According to r2SCAN meta-GGA, the 12 O atoms (those within 4 Å of the defect) at an O vacancy (charge +2; the missing O was bonded to 3 In and 1 Zn; nearest metals In at 2.2 Å, In at 2.3 Å, In at 2.6 Å, Zn at 2.7 Å and Ga at 3.1 Å) in amorphous InGaZnO₄ quenched at 3 K/ps (remark: not checked against measurements; a learned potential made the glass; without the cell's charged background, about 0.2 eV higher per unit of positive charge) has a mean initial-state O 1s binding-energy shift (relative to the same atoms without the defect) of 0.40 eV.